Calculated properties

r2SCAN gives a (0001)-oriented O3 Sr1 Zr1 surface [R-3] a surface energy σ of 0.84 J/m2.